Q: What does PBEsol+D3(BJ) give for beta-SbO2 [C2/c] (+1.6% uniaxial strain along [001], other dimensions held)?
A: The energy relative to the unstrained cell is 2.115 meV/atom and the uniaxial stress, positive in tension is 3.328 GPa.

Task: estimate the PET-OMat-S (machine-learned potential) result for HfTiMoN3 [P3m1] (-4.5% biaxial strain parallel to (11-20), zero out-of-plane strain).
Answer: energy relative to the unstrained cell 86.47 meV/atom and mean in-plane stress, positive in tension -33.18 GPa

Q: What does EAM (force field) give for W6PtAl [Pm-3] (+1.5% biaxial strain parallel to (001), zero out-of-plane strain)?
A: The energy relative to the unstrained cell is 15.97 meV/atom and the mean in-plane stress, positive in tension is 10.06 GPa.

Q: What does SevenNet-0 (machine-learned potential) give for manganese chromite [F-43m] ((001) in-plane biaxial strain of -1%)?
A: The energy relative to the unstrained cell is 0.700 meV/atom and the mean in-plane stress, positive in tension is -0.966 GPa.

Task: estimate the non-SCC DFTB (tight binding) result for 4H-silicon carbide ((0001) in-plane biaxial strain of +0.5%).
Answer: energy relative to the unstrained cell 0.858 meV/atom and mean in-plane stress, positive in tension 2.554 GPa

Task: estimate the PET-MAD-S 1.6+D3(BJ) (machine-learned potential) result for Sr3Hf2SnO9 [P4/mmm] (applied [110]–[001] shear of +1.8%).
Answer: energy relative to the unstrained cell 1.196 meV/atom and shear stress 1.562 GPa

Task: estimate the optB86b-vdW result for a sheet of ZrSe3 (-0.8% biaxial strain in its plane).
Answer: energy relative to the unstrained cell 1.295 meV/atom and mean in-plane stress, positive in tension -0.969 N/m

Q: What does PBEsol give for Pb2Hg3SeTe4 [Imm2] (applied [001]–[100] shear of +2.4%)?
A: The energy relative to the unstrained cell is 0.418 meV/atom and the shear stress is 0.161 GPa.

Task: estimate the RPBE result for β-Si3N4 [P63/m] (+6.75% shear strain between [0001] and [11-20]).
Answer: energy relative to the unstrained cell 15.07 meV/atom and shear stress 6.596 GPa

Q: What does PBE give for ordered Ge0.5Si0.5O2 [Cmmm] ((001) in-plane biaxial strain of +1.5%)?
A: The energy relative to the unstrained cell is 4.456 meV/atom and the mean in-plane stress, positive in tension is 5.387 GPa.

Q: What does MACE-MPA-0 (machine-learned potential) give for Ag12Sn3Sb [Pmm2] (-3% strain applied along the [100] axis)?
A: The energy relative to the unstrained cell is 2.898 meV/atom and the uniaxial stress, positive in tension is -1.603 GPa.

Task: estimate the MACE-MPA-0 (machine-learned potential) result for YSc2In2N5 [Imm2] ((001) in-plane biaxial strain of +1%).
Answer: energy relative to the unstrained cell 3.119 meV/atom and mean in-plane stress, positive in tension 3.855 GPa

Q: What does PET-OMat-S+D3(BJ) (machine-learned potential) give for phenacite-type germanium nitride (+0.8% strain applied along the [0001] axis)?
A: The energy relative to the unstrained cell is 0.917 meV/atom and the uniaxial stress, positive in tension is 2.906 GPa.

Q: What does rVV10 give for ordered Hf0.5Zr0.5O2 [Pc] (-1.5% biaxial strain parallel to (001), zero out-of-plane strain)?
A: The energy relative to the unstrained cell is 9.163 meV/atom and the mean in-plane stress, positive in tension is -8.112 GPa.

Task: estimate the MACE-MPA-0 (machine-learned potential) result for InGaSeTe [Ima2] (+2% biaxial strain in the (001) plane, other dimensions held).
Answer: energy relative to the unstrained cell 4.394 meV/atom and mean in-plane stress, positive in tension 1.127 GPa

Q: What does rev-vdW-DF2 give for V2WMoTe8 [Pmm2] (+0.75% biaxial strain in the (010) plane)?
A: The energy relative to the unstrained cell is 1.157 meV/atom and the mean in-plane stress, positive in tension is 1.017 GPa.

Task: estimate the PET-OMAD-S (machine-learned potential) result for ordered Mg0.5Zn0.5SiN2 [P21] ((001) in-plane biaxial strain of +0.75%).
Answer: energy relative to the unstrained cell 1.253 meV/atom and mean in-plane stress, positive in tension 2.543 GPa

Task: estimate the LDA result for SnSSe [P-3m1] ((0001) in-plane biaxial strain of -1.6%).
Answer: energy relative to the unstrained cell 5.456 meV/atom and mean in-plane stress, positive in tension -2.338 GPa

Task: estimate the GFN1-xTB (tight binding) result for ordered Ge0.2Si0.8 [R-3m] ((0001) in-plane biaxial strain of -1.5%).
Answer: energy relative to the unstrained cell 5.652 meV/atom and mean in-plane stress, positive in tension -2.751 GPa

Q: What does GFN1-xTB (tight binding) give for h-BN [P63/mmc] (+2% biaxial strain in the (0001) plane)?
A: The energy relative to the unstrained cell is 23.41 meV/atom and the mean in-plane stress, positive in tension is 19.54 GPa.

Q: What does PBEsol give for a nanosheet of HfNbSeSTe2 (+1.2% in-plane uniaxial strain perpendicular to the shortest lattice vector)?
A: The energy relative to the unstrained cell is 0.986 meV/atom and the uniaxial stress, positive in tension is 0.682 N/m.

Task: estimate the PET-OMAD-S (machine-learned potential) result for TaNb2N3 [Cm] (-1.6% biaxial strain in the (001) plane).
Answer: energy relative to the unstrained cell 11.16 meV/atom and mean in-plane stress, positive in tension -10.71 GPa

Task: estimate the PET-MAD-S 1.6 (machine-learned potential) result for ordered Mo0.5W0.5O3 [P4mm] (+3% strain applied along the [100] axis).
Answer: energy relative to the unstrained cell 7.882 meV/atom and uniaxial stress, positive in tension 6.066 GPa

Q: What does PBEsol give for SiGe [P3m1] (+2% biaxial strain in the (10-10) plane)?
A: The energy relative to the unstrained cell is 9.281 meV/atom and the mean in-plane stress, positive in tension is 3.379 GPa.

Task: estimate the PBEsol result for Sr2ScTaO6 [Amm2] (+1.8% shear strain between [001] and [100]).
Answer: energy relative to the unstrained cell 0.909 meV/atom and shear stress 1.228 GPa

Q: What does PET-MAD-S 1.6 (machine-learned potential) give for trigonal lithium niobate ((11-20) in-plane biaxial strain of -2.4%)?
A: The energy relative to the unstrained cell is 9.338 meV/atom and the mean in-plane stress, positive in tension is -6.207 GPa.

Q: What does EAM (force field) give for PtAgCuAl [Pmmm] ((001) in-plane biaxial strain of +2%) (remark: doubtful: it relaxed to a cell whose proportions differ from the given one's by over 8%)?
A: The energy relative to the unstrained cell is 4.855 meV/atom and the mean in-plane stress, positive in tension is 2.515 GPa.

Task: estimate the rev-vdW-DF2 result for SnGeSe2 [R-3m] (+5.4% shear strain between [11-20] and [1-100]).
Answer: energy relative to the unstrained cell 8.576 meV/atom and shear stress 1.961 GPa

Q: What does SevenNet-l3i5 (machine-learned potential) give for HfV2O6 [C222] (-3% biaxial strain in the (100) plane, other dimensions held)?
A: The energy relative to the unstrained cell is 13.60 meV/atom and the mean in-plane stress, positive in tension is -3.598 GPa.

Task: estimate the r2SCAN result for Pb2HfTiO6 [Fm-3m] (+2.25% biaxial strain in the (001) plane, other dimensions held).
Answer: energy relative to the unstrained cell 16.77 meV/atom and mean in-plane stress, positive in tension 8.989 GPa

Task: estimate the PBE result for 4H-germanium (-4.5% biaxial strain parallel to (0001), zero out-of-plane strain).
Answer: energy relative to the unstrained cell 53.90 meV/atom and mean in-plane stress, positive in tension -8.909 GPa

Task: estimate the PET-OMat-S (machine-learned potential) result for L12 PdCu3 [Pm-3m] (-2% biaxial strain in the (001) plane).
Answer: energy relative to the unstrained cell 5.357 meV/atom and mean in-plane stress, positive in tension -3.524 GPa